PBE+D3(BJ) predicts that an ultrathin sheet of hexagonal GaTe (P63/mmc, #194) (2L) has a cleavage energy of 0.31 J/m^2.
r2SCAN+rVV10 predicts that a sheet of MnPS3 (C2/m) (1 layer) (remark: not the ground state) has a cleavage energy of 0.26 J/m^2.